Calculated properties

Within r2SCAN+rVV10, (In, Ta):Hf0.5Zr0.5O2, antipolar orthorhombic Pbca, In/(all cations) = 3.12%, Ta/(all cations) = 3.12% (zero external stress, random alloy modelled by one Hf15Zr15InTaO64 SQS) is found to have an ECN of Ta of 6.7, an average bond length of Ta of 2.050 Å, an ECN of O of 3.4 and an average bond length of O of 2.137 Å. Within r2SCAN+rVV10, (Sc, Ta):Hf0.5Zr0.5O2, antipolar orthorhombic Pbca, Sc/(all cations) = 6.25%, Ta/(all cations) = 6.25% (zero external stress, random alloy modelled by one Hf14Zr14Sc2Ta2O64 SQS) is found to have an ECN of Ta of 6.8, an average bond length of Ta of 2.051 Å, an ECN of O of 3.4 and an average bond length of O of 2.131 Å. t-phase ZrO2 (space group P42/nmc) with 3.12 cation% Ca and 6.25 cation% Ta (zero external stress, random alloy modelled by one Zr29Ta2CaO64 SQS) was studied in r2SCAN+rVV10, where its ECN of Ta equals 4.7, its average bond length of Ta equals 1.951 Å, its ECN of Zr equals 6.7, its average bond length of Zr equals 2.156 Å, its ECN of Ca equals 7.7 and its average bond length of Ca equals 2.340 Å. Within r2SCAN+rVV10, NaTaO3 with the perovskite structure ((001) film at -3% biaxial strain, space group Pna21) (remark: not checked against measurements) is found to have an ECoN(Ta) of 5.9, a maximum deviation of tantalum from its ideal crystallographic position of 0.07 Å and a maximum deviation of oxygen from its ideal crystallographic position of 0.55 Å. Within r2SCAN+rVV10, rutile TiO2 with 1 Ti replaced by Ta and 1 O by N in a supercell of 8 formula units (energetically most favorable arrangement found, stress-free monoclinic cell (Cm)) (remark: not checked against measurements) is found to have an ECoN(Ta) of 6, a maximum deviation of tantalum from its ideal crystallographic position of 0.03 Å, a maximum deviation of oxygen from its ideal crystallographic position of 0.05 Å and a maximum deviation of nitrogen from its ideal crystallographic position of 0.01 Å. Within r2SCAN+rVV10, monoclinic (P21/c) HfO2 with Ta on 12.5% of the cation sites and N on 6.25% of the anion sites (stress-free, one quasi-random Hf28Ta4O60N4 cell) is found to have an ECN of Ta of 6.6, an average bond length of Ta of 2.069 Å, an ECN of Hf of 6.7, an average bond length of Hf of 2.126 Å, an ECN of O of 3.4 and an average bond length of O of 2.119 Å. Within r2SCAN+rVV10, t-phase Hf0.5Zr0.5O2 (space group P42/nmc) with 12.5 cation% La and 12.5 cation% Ta (zero external stress, random alloy modelled by one Hf12Zr12La4Ta4O64 SQS) (remark: the tetragonal cell is distorted, and is tetragonal only on average; the atoms moved further after the cell was relaxed, which leaves some stress) is found to have an ECN of Ta of 5.3, an average bond length of Ta of 1.968 Å, an ECN of O of 3.1 and an average bond length of O of 2.133 Å. anatase TiO2 with 4 Ta for Ti and 1 Ti vacancy in 16 formula units (lowest arrangement found, stress-free, space group P-4m2) was studied in r2SCAN+rVV10 (remark: not checked against measurements), where its ECoN(Ta) equals 5.5, its maximum deviation of tantalum from its ideal crystallographic position equals 0.16 Å and its maximum deviation of oxygen from its ideal crystallographic position equals 0.30 Å. RbTaO3 with the perovskite structure (stress-free, space group Amm2) was studied in r2SCAN+rVV10 (remark: not checked against measurements; one mode may be slightly unstable), where its ECoN(Ta) equals 5.8, its maximum deviation of tantalum from its ideal crystallographic position equals 0.09 Å and its maximum deviation of oxygen from its ideal crystallographic position equals 0.01 Å. Within r2SCAN+rVV10, tantalum- and nitrogen-doped tetragonal HfO2 (space group P42/nmc) with Ta on 3.12% of the cation sites and N on 1.56% of the anion sites (zero external stress, random alloy modelled by one Hf31TaO63N SQS) (remark: the tetragonal cell is distorted, and is tetragonal only on average) is found to have an ECN of Ta of 4.9, an average bond length of Ta of 1.971 Å, an ECN of Hf of 6.5, an average bond length of Hf of 2.128 Å, an ECN of O of 3.3 and an average bond length of O of 2.125 Å. ZrO2:Ba,Ta (3.12 and 6.25 cat%, respectively) in the monoclinic P21/c phase (zero external stress, random alloy modelled by one Zr29Ta2BaO64 SQS) was studied in r2SCAN+rVV10, where its ECN of Ta equals 6.7, its average bond length of Ta equals 2.048 Å, its ECN of Zr equals 6.7, its average bond length of Zr equals 2.143 Å, its ECN of Ba equals 6.7 and its average bond length of Ba equals 2.485 Å. Within r2SCAN+rVV10, anatase TiO2 with 1 Sr for Ti and 2 Ta for Ti in 8 formula units (lowest arrangement found, stress-free, space group P1) (remark: not checked against measurements) is found to have an ECoN(Ta) of 5.9, a maximum deviation of tantalum from its ideal crystallographic position of 0.24 Å, an average Sr bond length of 2.406 Å, a shortest Sr bond length of 2.310 Å, an ECoN(Sr) of 5.7 and a maximum deviation of strontium from its ideal crystallographic position of 0.20 Å.